- 4H-silicon carbide in P63mc, #186, C_Si–H_i, in its lowest form at each charge: DFT-HSE06 (remark: not checked against measurements) ΔE^f (q = +1, EF = Ev, hydrostatic, ΔV/V0 = -1.5%) -81 meV, ΔE^f (q = +1, EF = Ev, hydrostatic, ΔV/V0 = +1.5%) 77 meV, E_form(ε_biax = -2%) − E_form(ε_biax = 0), (001) plane, q = +1, EF = EV -8 meV, E_form(ε_biax = +2%) − E_form(ε_biax = 0), (001) plane, q = +1, EF = EV 114 meV, formation enthalpy change of the defect in charge state +1 with uniaxial loading along [100] to -1% strain, preferred orientation, Fermi energy at the valence-band edge -49 meV, formation enthalpy change of the defect in charge state +1 with uniaxial loading along [100] to +1% strain, preferred orientation, Fermi energy at the valence-band edge -10 meV